Simulation summary

Hf3Ta3Bi2 in R32, (11-20) surface / r2SCAN / E_surf 1.47 J/m^2
Cu₃AsTe₄ in Cm, (0 0 1) face / r2SCAN+rVV10 / E_surf 0.37 J/m^2